Calculated properties

Ta3FeRu4 (Pmmm); r2SCAN; maximum ρλ over the transport axes: 47.4 ×10⁻¹⁶ Ω m²
CaIr2O6 (Pnma); r2SCAN; maximum ρλ over the transport axes: 441 ×10⁻¹⁶ Ω m²
Y4Bi2SbSe (P2/m); r2SCAN+rVV10; maximum ρλ over the transport axes: 30.1 ×10⁻¹⁶ Ω m²
MgCu3Zn3 (P63/m); r2SCAN; maximum ρλ over the transport axes: 11.4 ×10⁻¹⁶ Ω m²
LaPd4Zn8 (I4/mmm); r2SCAN; maximum ρλ over the transport axes: 22.6 ×10⁻¹⁶ Ω m²
ZrZnSb2 (Amm2); r2SCAN; maximum ρλ over the transport axes: 18.1 ×10⁻¹⁶ Ω m²
Sc2MgZn16 (R3m); r2SCAN; maximum ρλ over the transport axes: 20.0 ×10⁻¹⁶ Ω m²
La3Co2Ge4 (C2/m); r2SCAN; maximum ρλ over the transport axes: 51.6 ×10⁻¹⁶ Ω m²
Mg2Rh2AgZn5 (P4/mbm); r2SCAN; maximum ρλ over the transport axes: 27.9 ×10⁻¹⁶ Ω m²
MgNiGe (I4/mmm); r2SCAN; maximum ρλ over the transport axes: 36.0 ×10⁻¹⁶ Ω m²; spin polarization of the current: 31 %
CaY3In4 (R-3m); r2SCAN; maximum ρλ over the transport axes: 24.2 ×10⁻¹⁶ Ω m²
Sc3PdAu2 (P4/mmm); r2SCAN; maximum ρλ over the transport axes: 14.5 ×10⁻¹⁶ Ω m²